r²SCAN on HSE06 geometries gives Ca replacing Ga paired with Sn replacing Ga (Ca_Ga–Sn_Ga) in wurtzite gallium nitride (charge +1, spin 1/2, about C1 symmetry, nucleus: N with 4 Ga at 1.92 to 1.96 Å, 2.87 Å from the atom with the most spin) (remark: in a test radical the isotropic part was over 25% off the all-electron value) an isotropic ¹⁴N hyperfine coupling a of 4.86 MHz and an axial ¹⁴N hyperfine coupling b (A∥ = a + 2b) of 3.82 MHz.
HISS + one-dimensional multiphonon theory with HSE06 coupling predicts that Nb replacing Ge (Nb_Ge) in rutile germanium dioxide (P4_2/mnm, tetragonal) (M_tot = 0 μ_B at q = +1, M_tot = 1 μ_B at q = 0) (remark: other routes probably dominate; such values missed their lab check badly, and real capture can be far faster) has a direct multiphonon capture cross-section at 300 K (electron capture at charge +1) of 1.1e-16 cm².